Crystal & Case & Method & Remark & Electron affinity [eV] \\
\hline
MoTe$_{2}$ (molybdenum ditelluride) & nanosheet, untwisted bilayer, Te facing a hollow of the other layer & HSE & doubtful & 3.6 \\